formula; case; functional; remark; ¹⁷O NMR quadrupolar coupling parameter C_Q [MHz]
indium gallium oxide (amorphous, 3 In per 1 Ga); "O atom (bonded to 4 In; 3.29 Å from the defect) at an O vacancy (charge 0; the missing O was bonded to 4 In; nearest metals In at 1.5 Å, In at 2.2 Å, In at 2.2 Å, In at 2.5 Å and In at 3.7 Å)"; LAK on r2SCAN geometries; "such values missed their lab check; a learned potential made the glass"; -2.06